Calculated properties

According to HSE06 + transition-state theory with r2SCAN prefactors, an O vacancy in amorphous In-Ga-Zn oxide (In:Ga:Zn = 1:3:6) (154-atom sample no. 8) (remark: a learned potential made the glass; not checked against measurements) has an activation energy of the defect diffusion coefficient, charge +2, 100–400 °C of 1.10 eV and a log10 of the pre-exponential factor of the diffusion coefficient in cm²/s, q = +2, from 100 to 400 °C of -1.5.
At the HSE06 + transition-state theory with r2SCAN prefactors level, interstitial hydrogen in amorphous indium gallium oxide (In:Ga = 1:5) (sample #3, 180 atoms) (remark: a learned potential made the glass; the activation energy is too high, to judge by measurements) shows an activation energy of the defect diffusion coefficient, charge +1, 100–400 °C of 1.63 eV and a log10 of the pre-exponential factor of the diffusion coefficient in cm²/s, q = +1, from 100 to 400 °C of -0.5.
According to HISS + transition-state theory with r2SCAN prefactors, low-density amorphous InGaZnO$_{4}$ (5.24 g/cm³) with an O vacancy (sample #5, 168 atoms) (remark: a learned potential made the glass; not checked against measurements; the highest saddle's energy is only estimated; corrected for the glass's own relaxation) has an activation energy of the defect diffusion coefficient, charge +2, 100–400 °C of 2.25 eV and a log10 of the pre-exponential factor of the diffusion coefficient in cm²/s, q = +2, from 100 to 400 °C of 0.2.
According to HSE06 + transition-state theory with r2SCAN prefactors, amorphous indium gallium zinc oxide (In:Ga:Zn = 1:3:2 in atomic ratio) with interstitial hydrogen (mean value over samples) (remark: a learned potential made the glass; the activation energy is too high, to judge by measurements) has an activation energy of the defect diffusion coefficient, charge +1, 100–400 °C of 1.32 eV.
At the HISS + transition-state theory with r2SCAN prefactors level, hydrogen interstitial in a-In$_{2}$O$_{3}$ (sample #3, 180 atoms) (remark: a learned potential made the glass; the activation energy is too high, to judge by measurements; the highest saddle's energy is only estimated) shows an activation energy of the defect diffusion coefficient, charge +1, 100–400 °C of 1.37 eV and a log10 of the pre-exponential factor of the diffusion coefficient in cm²/s, q = +1, from 100 to 400 °C of -1.0.
At the r2SCAN + transition-state theory level, an O vacancy in amorphous In-Ga oxide (In:Ga = 1:2) (180-atom sample no. 6) (remark: a learned potential made the glass; not checked against measurements; corrected for the glass's own relaxation) shows an activation energy of the defect diffusion coefficient, charge +2, 100–400 °C of 1.64 eV and a log10 of the pre-exponential factor of the diffusion coefficient in cm²/s, q = +2, from 100 to 400 °C of 0.0.
At the HISS + transition-state theory with r2SCAN prefactors level, an O vacancy in amorphous In-Ga-Zn oxide (In:Ga:Zn = 4:2:3) (168-atom sample no. 2) (remark: a learned potential made the glass; not checked against measurements) shows an activation energy of the defect diffusion coefficient, charge +2, 100–400 °C of 1.42 eV and a log10 of the pre-exponential factor of the diffusion coefficient in cm²/s, q = +2, from 100 to 400 °C of -1.2.
At the DD-PBE0 + transition-state theory with r2SCAN prefactors level, interstitial hydrogen in amorphous gallium zinc oxide (Ga:Zn = 2:1) (sample #2, 168 atoms) (remark: a learned potential made the glass; the activation energy is too high, to judge by measurements) shows an activation energy of the defect diffusion coefficient, charge +1, 100–400 °C of 1.11 eV and a log10 of the pre-exponential factor of the diffusion coefficient in cm²/s, q = +1, from 100 to 400 °C of -1.8.
According to DD-PBE0 + transition-state theory with r2SCAN prefactors, V_O in amorphous In-Ga-Zn-O (In:Ga:Zn = 3:2:1 at. ratio) (sample #4, 174 atoms) (remark: a learned potential made the glass; not checked against measurements; corrected for the glass's own relaxation; a lower path may be missing) has an activation energy of the defect diffusion coefficient, charge +2, 100–400 °C of 1.60 eV and a log10 of the pre-exponential factor of the diffusion coefficient in cm²/s, q = +2, from 100 to 400 °C of -1.1.
According to r2SCAN + transition-state theory, amorphous indium gallium zinc oxide (In:Ga:Zn = 1:2:1 in atomic ratio) with interstitial hydrogen (sample #2, 171 atoms) (remark: a learned potential made the glass; the activation energy is too high, to judge by measurements) has an activation energy of the defect diffusion coefficient, charge +1, 100–400 °C of 1.36 eV and a log10 of the pre-exponential factor of the diffusion coefficient in cm²/s, q = +1, from 100 to 400 °C of -1.6.
According to HSE06 + transition-state theory with r2SCAN prefactors, amorphous indium gallium zinc oxide (In:Ga:Zn = 1:1:4 in atomic ratio) with interstitial hydrogen (sample #5, 156 atoms) (remark: a learned potential made the glass; the activation energy is too high, to judge by measurements) has an activation energy of the defect diffusion coefficient, charge +1, 100–400 °C of 1.36 eV and a log10 of the pre-exponential factor of the diffusion coefficient in cm²/s, q = +1, from 100 to 400 °C of -0.4.
According to DD-PBE0 + transition-state theory with r2SCAN prefactors, interstitial H in amorphous In-Ga oxide (In:Ga = 3:1) (180-atom sample no. 1) (remark: a learned potential made the glass; the activation energy is too high, to judge by measurements) has an activation energy of the defect diffusion coefficient, charge +1, 100–400 °C of 1.23 eV and a log10 of the pre-exponential factor of the diffusion coefficient in cm²/s, q = +1, from 100 to 400 °C of -1.4.
According to HISS + transition-state theory with r2SCAN prefactors, an O vacancy in amorphous In-Zn oxide (In:Zn = 1:2) (156-atom sample no. 2) (remark: a learned potential made the glass; not checked against measurements; corrected for the glass's own relaxation) has an activation energy of the defect diffusion coefficient, charge +2, 100–400 °C of 1.17 eV and a log10 of the pre-exponential factor of the diffusion coefficient in cm²/s, q = +2, from 100 to 400 °C of -0.6.
According to HISS + transition-state theory with r2SCAN prefactors, V_O in amorphous In-Ga-Zn-O (In:Ga:Zn = 5:1:6 at. ratio) (sample #5, 162 atoms) (remark: a learned potential made the glass; not checked against measurements) has an activation energy of the defect diffusion coefficient, charge +2, 100–400 °C of 1.19 eV and a log10 of the pre-exponential factor of the diffusion coefficient in cm²/s, q = +2, from 100 to 400 °C of -0.7.
According to DD-PBE0 + transition-state theory with r2SCAN prefactors, V_O in amorphous In-Ga-Zn-O (In:Ga:Zn = 1:4:1 at. ratio) (sample #7, 174 atoms) (remark: a learned potential made the glass; not checked against measurements) has an activation energy of the defect diffusion coefficient, charge +2, 100–400 °C of 1.62 eV and a log10 of the pre-exponential factor of the diffusion coefficient in cm²/s, q = +2, from 100 to 400 °C of -2.7.
According to HSE06 (relaxed in HSE06) + transition-state theory with r2SCAN prefactors, V_O in amorphous In-Zn-O (In:Zn = 1:3 at. ratio) (sample #6, 153 atoms) (remark: a learned potential made the glass; not checked against measurements; corrected for the glass's own relaxation) has an activation energy of the defect diffusion coefficient, charge +2, 100–400 °C of 1.40 eV and a log10 of the pre-exponential factor of the diffusion coefficient in cm²/s, q = +2, from 100 to 400 °C of -0.3.
According to DD-PBE0 + transition-state theory with r2SCAN prefactors, interstitial hydrogen in amorphous indium zinc oxide (In:Zn = 5:1) (sample #6, 174 atoms) (remark: a learned potential made the glass; the activation energy is too high, to judge by measurements) has an activation energy of the defect diffusion coefficient, charge +1, 100–400 °C of 1.28 eV and a log10 of the pre-exponential factor of the diffusion coefficient in cm²/s, q = +1, from 100 to 400 °C of -1.1.
According to HSE06 + transition-state theory with r2SCAN prefactors, an O vacancy in amorphous In-Ga-Zn oxide (In:Ga:Zn = 4:1:1) (174-atom sample no. 6) (remark: a learned potential made the glass; not checked against measurements) has an activation energy of the defect diffusion coefficient, charge +2, 100–400 °C of 0.95 eV and a log10 of the pre-exponential factor of the diffusion coefficient in cm²/s, q = +2, from 100 to 400 °C of -1.4.
At the HSE06 (relaxed in HSE06) + transition-state theory with r2SCAN prefactors level, interstitial hydrogen in amorphous indium zinc oxide (In:Zn = 2:1) (sample #7, 168 atoms) (remark: a learned potential made the glass; the activation energy is too high, to judge by measurements) shows an activation energy of the defect diffusion coefficient, charge +1, 100–400 °C of 1.23 eV and a log10 of the pre-exponential factor of the diffusion coefficient in cm²/s, q = +1, from 100 to 400 °C of -2.0.
According to HISS + transition-state theory with r2SCAN prefactors, amorphous indium gallium zinc oxide (In:Ga:Zn = 2:2:1 in atomic ratio) with interstitial hydrogen (sample #3, 168 atoms) (remark: a learned potential made the glass; the activation energy is too high, to judge by measurements) has an activation energy of the defect diffusion coefficient, charge +1, 100–400 °C of 1.28 eV and a log10 of the pre-exponential factor of the diffusion coefficient in cm²/s, q = +1, from 100 to 400 °C of -1.9.
At the HSE06 + transition-state theory with r2SCAN prefactors level, interstitial H in amorphous Ga-Zn oxide (Ga:Zn = 1:5) (150-atom sample no. 7) (remark: a learned potential made the glass; the activation energy is too high, to judge by measurements) shows an activation energy of the defect diffusion coefficient, charge +1, 100–400 °C of 1.35 eV and a log10 of the pre-exponential factor of the diffusion coefficient in cm²/s, q = +1, from 100 to 400 °C of -1.0.
According to HISS + transition-state theory with r2SCAN prefactors, V_O in amorphous In-Ga-Zn-O (In:Ga:Zn = 10:1:1 at. ratio) (sample #5, 177 atoms) (remark: a learned potential made the glass; not checked against measurements) has an activation energy of the defect diffusion coefficient, charge +2, 100–400 °C of 1.36 eV and a log10 of the pre-exponential factor of the diffusion coefficient in cm²/s, q = +2, from 100 to 400 °C of -1.4.
According to HISS + transition-state theory with r2SCAN prefactors, V_O in amorphous In-Ga-O (In:Ga = 1:1 at. ratio) (sample #4, 180 atoms) (remark: a learned potential made the glass; not checked against measurements; corrected for the glass's own relaxation) has an activation energy of the defect diffusion coefficient, charge +2, 100–400 °C of 1.99 eV and a log10 of the pre-exponential factor of the diffusion coefficient in cm²/s, q = +2, from 100 to 400 °C of 0.0.
According to HSE06 + transition-state theory with r2SCAN prefactors, V_O in amorphous In-Ga-Zn-O (In:Ga:Zn = 2:1:2 at. ratio) (mean value over samples) (remark: a learned potential made the glass; not checked against measurements) has an activation energy of the defect diffusion coefficient, charge +2, 100–400 °C of 1.39 eV.
According to HSE06 (relaxed in HSE06) + transition-state theory with r2SCAN prefactors, interstitial hydrogen in amorphous indium gallium oxide (In:Ga = 2:1) (sample #1, 180 atoms) (remark: a learned potential made the glass; the activation energy is too high, to judge by measurements) has an activation energy of the defect diffusion coefficient, charge +1, 100–400 °C of 1.23 eV and a log10 of the pre-exponential factor of the diffusion coefficient in cm²/s, q = +1, from 100 to 400 °C of -1.6.
At the DD-PBE0 + transition-state theory with r2SCAN prefactors level, an O vacancy in amorphous In-Ga-Zn oxide (In:Ga:Zn = 2:1:3) (162-atom sample no. 6) (remark: a learned potential made the glass; not checked against measurements) shows an activation energy of the defect diffusion coefficient, charge +2, 100–400 °C of 1.30 eV and a log10 of the pre-exponential factor of the diffusion coefficient in cm²/s, q = +2, from 100 to 400 °C of -1.5.
At the HSE06 + transition-state theory with r2SCAN prefactors level, V_O in amorphous In-Ga-Zn-O (In:Ga:Zn = 2:1:1 at. ratio) (sample #3, 171 atoms) (remark: a learned potential made the glass; not checked against measurements) shows an activation energy of the defect diffusion coefficient, charge +2, 100–400 °C of 1.29 eV and a log10 of the pre-exponential factor of the diffusion coefficient in cm²/s, q = +2, from 100 to 400 °C of -0.3.